{"formula": "Zr3SSeTe4", "sg": "P3m1", "xc": "HSE03+SOC", "DOS near EF (about ±0.2 eV) [states/eV per atom]": 0.146}
{"formula": "ordered HfSi0.5Ge0.5", "sg": "Amm2", "xc": "DFT-r2SCAN", "DOS near EF (about ±0.2 eV) [states/eV per atom]": 0.243, "directionally averaged bare plasma frequency [eV]": 3.460, "ρ0λ averaged over transport directions [10⁻¹⁶ Ω m²]": 26.69}
{"formula": "BaRh2Sn", "sg": "R-3m", "case": "+1.5% uniaxial strain along [0001], other dimensions held", "xc": "DFT (LDA)", "DOS near EF (about ±0.2 eV) [states/eV per atom]": 0.735, "avg. Fermi velocity vF [10⁵ m/s]": 4.163}
{"formula": "Sc2PdGa3", "sg": "P3m1", "xc": "HISS", "DOS near EF (about ±0.2 eV) [states/eV per atom]": 0.344}